Simulation summary

Formula  Case  Method  Remark  Result
InGaZnO<sub>4</sub> (amorphous, low density, 4.75 g/cm³)  O atom (bonded to 1 In, 1 Ga and 1 Zn at 1.82 to 2.10 Å) (the lower in coupling of 2 such), defect-free, quenched sample 8  r²SCAN  such values missed their lab check; a learned potential made the glass  quadrupole coupling C_Q of ¹⁷O 5.43 MHz; field-gradient asymmetry η 0.20
amorphous phase of In-Ga-Zn-O with 2:1:1 cation stoichiometry  O atom (bonded to 2 In, 1 Ga and 1 Zn at 1.94 to 2.32 Å), defect-free, quenched sample 1  HSE06 on r²SCAN geometries  such values missed their lab check; a learned potential made the glass  quadrupole coupling C_Q of ¹⁷O 2.53 MHz
amorphous In-Ga-Zn oxide (In:Ga:Zn = 2:2:1)  O atom (bonded to 1 In, 1 Ga and 2 Zn at 1.84 to 2.39 Å), defect-free, quenched sample 4  HSE06 on r²SCAN geometries  such values missed their lab check; a learned potential made the glass  quadrupole coupling C_Q of ¹⁷O -3.29 MHz
amorphous In-Ga-Zn oxide (In:Ga:Zn = 1:3:6)  O atom (bonded to 4 Zn at 1.92 to 2.14 Å), defect-free, quenched sample 4  LAK on r²SCAN geometries  such values missed their lab check; a learned potential made the glass  quadrupole coupling C_Q of ¹⁷O -1.30 MHz